Task: estimate the DFT-HSE06 result for a slab model of the (100) surface of CsRbCaCl4 (≈8 Å thick, Ca → Sr substitution at the outermost Ca sites).
Answer: electron affinity (EA) 1.25 eV

Q: What does r²SCAN+SOC give for monoclinic Sn3Ge4 (001) in C2/m (slab thickness 12.8 Å, H-passivated)?
A: The electron affinity (EA) is 3.87 eV.

Task: estimate the DFT-r2SCAN result for a (110) film of CaCuBi (about 9 Å thick, with Mg for the outermost Ca).
Answer: electron affinity (EA) 3.83 eV

Q: What does HISS give for rhombohedral CsLaSTe (11-20) in R3m (6.7 Å thin film)?
A: The electron affinity (EA) is 2.03 eV.

Task: estimate the rVV10 result for an ultrathin sheet of monoclinic Hf3Se4Te2 in C2/m (1L).
Answer: electron affinity (EA) 4.94 eV

Q: What does DFT-r2SCAN give for monoclinic CdGa2SnO6 (001) in C2/c (8.3 Å thin film)?
A: The electron affinity (EA) is 5.11 eV.

Q: What does DFT-r2SCAN give for the (100) surface of PbO2 in Pnma (4.1 Å film)?
A: The electron affinity (EA) is 6.84 eV.

Q: What does DFT-r2SCAN give for a slab model of the (110) surface of ZrO2 (zirconium dioxide) (approximately 7 Å thick)?
A: The electron affinity (EA) is 2.35 eV.

Task: estimate the DFT (LDA) result for trigonal Al2WO6 (11-20) in P-31m (4.8 Å thin film).
Answer: electron affinity (EA) 4.82 eV

Q: What does DFT (LDA) give for an ultrathin sheet of rhombohedral Bi2S2Se in R-3m (2L)?
A: The electron affinity (EA) is 5.54 eV.

Task: estimate the DFT-r2SCAN result for monoclinic TiSi3C4 (010) in Cm (4.7 Å thin film).
Answer: electron affinity (EA) 4.41 eV

Task: estimate the SG4 result for the (001) surface of orthorhombic CsMnO4 in Pnma (4.0 Å film).
Answer: electron affinity (EA) 4.58 eV

Task: estimate the DFT-HSE06 result for the (001) surface of monoclinic LaSbO4 (lanthanum orthoantimonate) in C2/c (10.2 Å thin film).
Answer: electron affinity (EA) 2.89 eV

Q: What does HSEsol+SOC give for the (10-11) surface of BaAl2Ti2O8 in P-3 (4.1 Å film)?
A: The electron affinity (EA) is 1.96 eV.

Q: What does DFT-r2SCAN give for trigonal CsMnInCl6 (11-20) in P312 (9.8 Å thin film)?
A: The electron affinity (EA) is 3.74 eV.

Task: estimate the DFT-PBEsol result for the (110) surface of Cu2O3 in Fdd2 (14.9 Å film).
Answer: electron affinity (EA) 6.88 eV

Q: What does sX-LDA give for orthorhombic Al2PAs (100) in Pca2_1 (3.4 Å thin film)?
A: The electron affinity (EA) is 3.89 eV.

Task: estimate the DFT-r2SCAN result for the (11-20) surface of hexagonal KICl2 (potassium dichloroiodate(I)) in P6_3/mmc (7.5 Å thin film).
Answer: electron affinity (EA) 3.56 eV

Task: estimate the vdW-DF-cx result for an ultrathin sheet of monoclinic CaTlI3 in P2_1/m (1L).
Answer: electron affinity (EA) 2.51 eV

Task: estimate the PBEsol+D3(BJ) result for the (100) surface of K2HOCl in P21/m (12.1 Å film).
Answer: electron affinity (EA) 1.04 eV

Task: estimate the DFT-PBEsol result for the (010) surface of NaMn3O6 in C2/m (4.2 Å film).
Answer: electron affinity (EA) 4.99 eV

Task: estimate the r²SCAN+D3(BJ) result for an ultrathin sheet of rhombohedral HfZrSnS6 in R3 (3L).
Answer: electron affinity (EA) 5.87 eV

Task: estimate the r²SCAN+D4 result for an ultrathin sheet of monoclinic BiSbSeTe2 in Cm (2L) (remark: doubtful).
Answer: electron affinity (EA) 4.43 eV

Task: estimate the DFT-r2SCAN result for monoclinic ZnGePAs (010) in Cc (3.9 Å thin film).
Answer: electron affinity (EA) 4.37 eV

Task: estimate the DFT-r2SCAN result for the (100) surface of In3Ga2AsSb4 in Imm2 (6.7 Å film).
Answer: electron affinity (EA) 4.47 eV

Q: What does r²SCAN+D3(BJ) give for a sheet of ZrSn2Se6 in P-31m (1 layer)?
A: The electron affinity (EA) is 5.78 eV.

Task: estimate the DFT-HSE06 result for cubic RaPo (001) in Fm-3m (14.6 Å thin film).
Answer: electron affinity (EA) 2.30 eV

Task: estimate the PBEsol+D3 result for hexagonal InAl2P2As (10-10) in P6_3mc (6.9 Å thin film).
Answer: electron affinity (EA) 3.96 eV

Q: What does DFT-r2SCAN give for monoclinic BiGaO3 (001) in P2_1/c (11.3 Å thin film)?
A: The electron affinity (EA) is 2.59 eV.

Q: What does DFT-HSE06 give for orthorhombic PbTe2 (001) in Pnnm (11.8 Å thin film)?
A: The electron affinity (EA) is 4.08 eV.

Q: What does DFT-HSE06 give for orthorhombic BiInSe3 (100) in Pnma (9.8 Å thin film)?
A: The electron affinity (EA) is 5.07 eV.

Q: What does r²SCAN+rVV10 give for a sheet of W2Se3Te in Pm (1 layer) (remark: doubtful)?
A: The electron affinity (EA) is 5.15 eV.